Calculated properties

K$_{2}$TeBr$_{4}$I$_{2}$ (space group C2/m) was studied in MACE-MPA-0 (machine-learned potential), where its lowest optical-branch frequency at the BZ center (negative for an imaginary mode) equals 20.60 1/cm. Cs$_{3}$VO$_{2}$S$_{2}$ (space group Imm2) was studied in DFT (PBEsol), where its lowest optical-branch frequency at the BZ center (negative for an imaginary mode) equals 32.13 1/cm. ordered Hf$_{0.5}$Ti$_{0.5}$Ag (space group P4mm) was studied in PET-OMAD-S (machine-learned potential), where its lowest optical-branch frequency at the BZ center (negative for an imaginary mode) equals 120.1 1/cm. monoclinic CsRbSb2S4 (space group C2) was studied in PET-OMat-S+D3(BJ) (machine-learned potential), where its lowest optical-branch frequency at the BZ center (negative for an imaginary mode) equals 27.22 1/cm. BaMg$_{5}$Pt$_{2}$ (space group Immm) was studied in PET-OMat-S (machine-learned potential), where its lowest optical-branch frequency at the BZ center (negative for an imaginary mode) equals 61.59 1/cm. YBO$_{2}$Se (space group Cmc2$_{1}$) was studied in SevenNet-0 (machine-learned potential), where its lowest optical-branch frequency at the BZ center (negative for an imaginary mode) equals 76.80 1/cm. Within DFT (PBEsol), K$_{2}$MnHgCl$_{6}$ (space group P$\bar{1}$) (remark: not the ground state) is found to have a lowest optical-branch frequency at the BZ center (negative for an imaginary mode) of 31.38 1/cm. Mg$_{2}$ZnS$_{2}$Se (space group Cmc2$_{1}$) was studied in DFT (PBEsol), where its lowest optical-branch frequency at the BZ center (negative for an imaginary mode) equals 63.35 1/cm.